| Compound | Symmetry | Functional | Remark | Bulk modulus [GPa] | measured |
|---|---|---|---|---|---|
| face-centered cubic Zr | - | CHGNet 0.3.0 (machine-learned potential) | - | 96 | Zr (hcp, P63/mmc): bulk modulus 89.8 GPa (polycrystal, 298 K) |
| AuScZn | Cmcm | PET-OMat-S (machine-learned potential) | - | 96 | - |
| scacchite (Cl2Mn) | R-3m | rev-vdW-DF2 | not the ground state | 24 | bulk modulus 17.8 GPa |
| GaAl2SbAs2 | P3m1 | DFT-PBE | - | 57 | - |